compound; symmetry; system; theory; remark; lattice thermal conductivity in its best direction at 300 K by the Boltzmann equation in r2SCAN [W/(m K)]; mean lattice thermal conductivity with one isotope of each element at 300 K by the Boltzmann equation in r2SCAN [W/(m K)]; lattice thermal conductivity along a at 300 K by the Boltzmann equation in r2SCAN [W/(m K)]; lattice thermal conductivity along b at 300 K by the Boltzmann equation in r2SCAN [W/(m K)]; lattice thermal conductivity along c at 300 K by the Boltzmann equation in r2SCAN [W/(m K)]
Tm₅Pt₂Te₂; Cmcm; temperature: 300; r2SCAN meta-GGA; "without scattering by electrons; metallic, and in good metals electrons carry most of the heat; the lattice part leaves out scattering by electrons, so may be too high"; 1.41; 1.05; 1.41; 0.98; 0.76